Calculated properties

Within r²SCAN, Y8Si11 (Imm2) is found to have a real part ε$_{1}$ of the complex permittivity for 633 nm light of 0.34 and an imaginary part of the dielectric constant at a wavelength of 633 nm of 23.
NbVCP (#187) was studied in r²SCAN, where its real part ε$_{1}$ of the complex permittivity for 633 nm light equals 0.43 and its imaginary part of the dielectric constant at a wavelength of 633 nm equals 21.
Zr$_{6}$MoBi$_{2}$ (#189) was studied in r²SCAN, where its real part ε$_{1}$ of the complex permittivity for 633 nm light equals 1.8 and its imaginary part of the dielectric constant at a wavelength of 633 nm equals 22.
YPt$_{2}$Ag (#123) was studied in r²SCAN, where its real part ε$_{1}$ of the complex permittivity for 633 nm light equals -2.8 and its imaginary part of the dielectric constant at a wavelength of 633 nm equals 30.